Calculated properties

compound & space group & system & method & computed band gap [eV] & observed \\
\hline
(110) cubic boron monoarsenide surface & - & film thickness 21.9 Å & HSE06@PBE & 1.01 & BAs (cubic, F-43m): band gap 2.1 eV (single crystal, (110) face, approximate, interior of cleaved surface, p-type, possible tip-induced band bending, scanning tunnelling spectroscopy) \\
BiSbTe3 & P2_1/m & atomically thin sheet, 1L nanosheet & HSE06@PBE & 1.28 & - \\
CdZnTe2 & R3m & (11-20) surface, 4.5 Å film & PBE0@PBE & 3.55 & - \\
ε-molybdic oxide & - & atomically thin sheet, 2 layers thick & HSE06@PBE & 3.28 & bulk MoO3 (α, orthorhombic): band gap 3.0 eV (bulk, approximate value) \\
(10-10) NiFe surface & R-3m & film thickness 5.0 Å & DFT-LDA & 0.00 & - \\
BiSbSeTe2 & C2/m & atomically thin sheet, 1L nanosheet & PBE+D3(BJ) & 0.77 & - \\
rubidium hexafluorozirconate & P-3m1 & - & HSE06 hybrid DFT & 9.27 & - \\
Nb2O5 & Pmmn & - & DFT (PBE) & 1.98 & Nb2O5 (phase not stated): band gap 3.41 eV \\